Calculated properties

crystal & system & method & remark & quadrupole coupling C_Q of ¹⁷O [MHz] \\
\hline
low-density amorphous InGaZnO$_4$ (5.53 g/cm³) & O atom (bonded to 1 In, 1 Ga and 2 Zn; 2.47 Å from the defect) at interstitial H (charge -1; as H on metal; nearest metals Zn at 1.6 Å, Zn at 1.7 Å, In at 3.2 Å, In at 3.4 Å and Zn at 3.4 Å) & LAK on r²SCAN geometries & such values missed their lab check; a learned potential made the glass; usually not the lowest form at this charge & 2.68 \\